When Li5CuO2Te [P4/mmm] is calculated with DFT (PBEsol) (remark: without LO-TO splitting), the maximum zone-center phonon frequency (no LO-TO splitting) is 646 cm^-1.

We ran DFT (PBEsol) on SnZnTi2 [I4/mmm] and found that its E_f is -0.35 eV atom⁻¹.

When CuBiSeO [P4/nmm] is calculated with DFT (PBEsol), the computed energy gap is 0.29 eV. Experiment gives it a band gap of 0.82 eV (ZrSiCuAs type).

When Cd3ZnS2Te2 [R3m] is calculated with PET-OMAD-S (machine-learned potential), the E_f is -0.49 eV atom⁻¹.

We ran r2SCAN+SOC on ZnRu2B2 [P4/mbm] and found that its E_f is -0.19 eV atom⁻¹.

We ran DFT (PBEsol) on AlBAsSb [R3m] (under 2 GPa) and found that its V/N is 18.5 Å3/atom.

We ran vdW-DF-C09 on CaAg2Se2 [P-3m1] and found that its lowest optical phonon frequency at Γ (imaginary shown as negative) is 70.93 cm^-1.

We ran r2SCAN+rVV10 on AlIr2TiY [I-4m2] and found that its E_f is -0.94 eV atom⁻¹.